{"formula": "Rb3Y3TiSe8", "sg": "R-3m", "xc": "r2SCAN+rVV10 shifted to the HSE06 gap", "calculated excess of the optical onset over the energy gap [eV]": 0.08, "photon energy at which the direct absorption coefficient reaches 10 μm⁻¹ [eV]": 2.34, "α at 589 nm (direct transitions only) [per μm]": 7.2, "ideal PCE at 0.5 μm absorber thickness (direct transitions only) [%]": 25.2}
{"formula": "SrTaO2N", "sg": "Ama2", "xc": "r2SCAN shifted to the HSE06 gap", "calculated excess of the optical onset over the energy gap [eV]": 0.18, "photon energy at which the direct absorption coefficient reaches 10 μm⁻¹ [eV]": 3.13, "α at 589 nm (direct transitions only) [per μm]": 0.00, "ideal PCE at 0.5 μm absorber thickness (direct transitions only) [%]": 15.3}
{"formula": "Ca6Sn2Ge", "sg": "P-62m", "xc": "r2SCAN shifted to the HSE06 gap", "calculated excess of the optical onset over the energy gap [eV]": 0.15, "photon energy at which the direct absorption coefficient reaches 10 μm⁻¹ [eV]": 1.46, "α at 589 nm (direct transitions only) [per μm]": 74, "ideal PCE at 0.5 μm absorber thickness (direct transitions only) [%]": 1.2}
{"formula": "KMoH2Br8", "sg": "P-1", "xc": "r2SCAN+U+rVV10 shifted to the HSE06 gap", "calculated excess of the optical onset over the energy gap [eV]": 0.06, "photon energy at which the direct absorption coefficient reaches 10 μm⁻¹ [eV]": 1.34, "ideal PCE at 0.5 μm absorber thickness (direct transitions only) [%]": 31.0}